compound; space group; system; functional; result
LiCa2TcH6; Fm-3m; -; hybrid DFT (HSE06); length of lattice vector a 7.291 Å
Pd2Bi; P-62m; (10-10) surface, 6.7 Å film; PET-MAD-S 1.6 (machine-learned potential); surface energy per unit area 0.90 J m⁻²
cesium selenite; P-3m1; -; DFT (PBEsol); V/N 24.6 A^3/atom
Mn2FeGe; F-43m; (1 1 0) surface, 10.0 Å film; PET-OMat-S (machine-learned potential); surface energy per unit area 1.94 J m⁻²